| formula | symmetry | system | functional | remark | net spin moment [μB/atom] | experimental value |
|---|---|---|---|---|---|---|
| cubic Sr2ZrMnO6 | Fm-3m, cubic | - | PBEsol+U | not the ground state | 0.30 | - |
| orthorhombic LaCo2SbAs | Fmm2, orthorhombic | - | HSE12s | doubtful: it relaxed to a cell whose proportions differ from the given one's by over 8% | 0.80 | - |
| D03 triiron silicide | - | uniaxially strained by -1.6% along [001] | LDA+SOC | - | 1.20 | unstrained Fe3Si (D0_3, Fm-3m): saturation moment per atom = 1.27 μB (6.5 K, bulk, prepared at 800 C) |
| orthorhombic TaVIr2O8 | Immm, orthorhombic | -1% biaxial strain parallel to (001) | AM05 | - | 0.07 | - |